Calculated properties

Within transition-state theory on RPBE//r²SCAN+rVV10, the reaction 2 Sb (top layer) → Sb2(g) + a dimer vacancy (desorption of a group V dimer) at the two atoms of one dimer (bare Sb and bare Sb) on clean Si(001)-2×1, strained by −3.0% in its plane, with its top layer of Sb (2.22 nm² surface cell) (remark: not checked against measurements; for the first to leave a perfect terrace; the products lie above the transition state) is found to have a log k (base 10, s⁻¹), 400 °C of -1.3, a log k (base 10, s⁻¹), 600 °C of 2.5, a log k (base 10, s⁻¹), 800 °C of 4.8 and a log k (base 10, s⁻¹), 1000 °C of 6.4. Within ωB97M-V/SMD//B3LYP-D4 with 12 explicit outer waters and a learned potential's vibrations, the aqueous conversion of [LaF3(H2O)5] (square antiprismatic, singlet) to [LaF3(H2O)3] (octahedral, singlet) (liquid water as the balancing species) (remark: not checked against measurements; unsure by about 10 kJ/mol) is found to have a change in standard Gibbs free energy at 25 °C of 16.0 kJ/mol. Within DD-r²SCAN, C on O's site in monoclinic HfO2 in P21/c (on the O site with 4 Hf neighbours at a mean 2.20 Å, net spin 1 μB at charge +1 and 0 μB at charge 0, in a metastable form at charge +1) (remark: one charge is never the lowest (negative U)) is found to have a (+/0) charge transition level above the VBM of 3.35 eV and a (+/0) charge transition level below the CBM of 3.23 eV. Within DLPNO-CCSD(T)/CBS//B3LYP-D4 plus ωB97M-V/SMD solvation, the aqueous cleavage of the Si-O bond of Si(OH)3-OCH3 (a cluster model of deposited SiO2) by OH⁻ (3 further explicit waters, etchant at 1 mol/L, associative path) (remark: this method missed its lab check) is found to have a Gibbs energy of activation at 25 °C taken as the largest increase from the reactants or any preceding minimum of 51.0 kJ/mol and a lg(k/s⁻¹) per bond from Eyring theory at 25 °C and c(etchant) = 1 mol/L of 3.9. the gas-phase ion-pair formation e⁻ + BMe2(NH3) → BMe(NH3)⁺ + CH3⁻ + e⁻ was studied in CCSD(T)//ωB97X-D3(BJ) (remark: not checked against measurements), where its 0 K thermochemical limit for the reaction equals 9.46 eV. the gas-phase dissociative ionization e⁻ + VCl3(NMe2) → VCl2(NMe2) + Cl⁺ + 2 e⁻ was studied in r²SCAN-D4//ωB97X-D3(BJ) (remark: not checked against measurements), where its 0 K thermochemical limit for the reaction equals 16.84 eV. Ti at the Ru(0001)/O-terminated α-quartz SiO2(0001) coincidence interface (on the most open Ru position, 1 solute per 0.82 nm², 13:4 surface-cell ratio, 13.9° in-plane rotation, SiO2 under -0.9% and -0.9% strain) was studied in r²SCAN (remark: not checked against measurements; an idealized interface, with no sites tried inside the SiO2; a lower, rearranged form isn't counted; the solute relaxes over 1 Å off that site), where its solute binding energy relative to a substitutional site in bulk Ru, negative if bound equals -2.54 eV. gaseous AlMe(SiMe3)⁺ (singlet, cation of: methyl(trimethylsilyl)aluminium) was studied in ωB97X-D3(BJ), where its net atomic charge of aluminum in the Hirshfeld scheme equals 0.75 e, its Hirshfeld charge on the CH₃ ligand equals -0.04 e and its Hirshfeld charge on the trimethylsilyl ligand equals 0.30 e. An O atom (bonded to 3 Al at 1.81 to 1.94 Å; 2.1 Å from the defect's centre; 4.7 Å into the amorphous Al2O3 from the interface at the Ga face (0001) of GaN) at an O vacancy (charge 0; 4.8 Å into the amorphous Al2O3 from the interface at the Ga face (0001) of GaN) in a stack of Al2O3 on GaN(0001) was studied in r²SCAN ΔSCF on HSE06 geometries (remark: atoms' shifts narrowly missed their lab check; one small model of the interface; the glass has partly ordered), where its change in the same atom's O 1s binding energy on introducing the defect equals 0.89 eV. Within HSE, an O vacancy in amorphous In-Zn oxide (In:Zn = 1:5) (150-atom sample no. 3) (remark: a learned potential made the glass; not checked against measurements; the RPA puts such levels lower in energy; corrected for the glass's own relaxation) is found to have a thermodynamic (+2/0) level measured downwards from the conduction band minimum, with the site optimized separately for each charge state of -0.39 eV. the reaction MoO2Br2(g) + 3 SiH4(g) → MoSi2(s) + SiBr2(g) + 4 H2(g) + 2 H2O(g) was studied in ωB97M-V with measured sublimation enthalpies and rev-vdW-DF2's formation energy of the solid (remark: this method missed its lab check), where its ΔH(298 K) of reaction equals -2.94 eV. Within LDA, the rutile modification of TiO2 ((001) thin film strained to match RhO2 in plane, space group P42/mnm, a ≤ b in the ideal rutile setting) (remark: the same calculation in PBEsol on the r2SCAN+rVV10 structure missed its lab check) is found to have a clamped-ion permittivity ε_∞,a of 7.70, a high-frequency dielectric constant along b of 7.70 and an optical permittivity ε_∞ along c of 8.69. CrB-type AlZr in Cmcm (single-crystalline, (110) top surface, in-plane current with I ⟂ [001], specularity parameter p = 0 at all surfaces) was studied in r²SCAN + a Boltzmann size-effect model (remark: not checked against measurements; its bulk resistivity comes from a calculation that missed its lab check), where its 295 K resistivity of a square nanowire, 5 nm × 5 nm cross-section equals 94.1 μΩ cm, its 295 K resistivity of a square nanowire, 10 nm × 10 nm cross-section equals 69.3 μΩ cm and its 295 K resistivity of a square nanowire, 20 nm × 20 nm cross-section equals 57.4 μΩ cm. an isolated pair of neutral I and Hf atoms (lowest electronic state found, spin-unrestricted) was studied in scalar-relativistic r²SCAN, where its S² expectation value at an internuclear distance of 0.4 Å equals 1.76, its S² expectation value at an internuclear distance of 0.45 Å equals 1.75, its S² expectation value at an internuclear distance of 0.5 Å equals 0.78, its S² expectation value at an internuclear distance of 0.6 Å equals 0.75, its S² expectation value at an internuclear distance of 0.7 Å equals 0.75 and its S² expectation value at an internuclear distance of 0.8 Å equals 0.75. An H atom (neighbours Zn at 1.66 Å (which has 4 O); nearest O at 1.96 and 2.36 Å) with the most spin in its sphere at interstitial H (charge 0; as H on metal; nearest metals Zn at 1.7 Å, Ga at 2.4 Å, In at 2.7 Å, Zn at 2.8 Å and Ga at 2.9 Å) in InGaZnO4 in the amorphous state was studied in r²SCAN (remark: a learned potential made the glass; the structure isn't a minimum in HSE06; this form is never the stable one in HSE06), where its s-orbital spin population in the atom's PAW sphere equals 0.206 electrons. Within r²SCAN ΔSCF, an In atom (with a share of the trapped electrons; neighbours O at 2.13, 2.15 and 2.36 Å; nearest metal Ga at 2.79 Å; 1.96 Å from the defect) at an O vacancy holding one H (charge -1; as H on metal; the missing O was bonded to 2 In and 1 Ga; nearest metals Ga at 1.5 Å, In at 2.0 Å, In at 2.4 Å, Ga at 3.0 Å and Ga at 3.4 Å) in amorphous ternary oxide containing indium and gallium in a mole ratio of 1 to 2 (remark: not checked against measurements; a learned potential made the glass; metals trap two of the electrons, and in HSE06 such forms are almost never as stable as charge +1; without the cell's charged background, about 0.2 eV higher per unit of positive charge) is found to have an In 3d core-level shift (CLS) from the mean In binding energy in the pristine film of -0.72 eV.